First-principles data

Cs3W2Br9 (cesium tungsten bromide) in #160
functional: r²SCAN+rVV10
formation energy per atom: -1.22 eV atom⁻¹

IrAsTe in #29
functional: r2SCAN
average volume per atom: 19.9 A^3/atom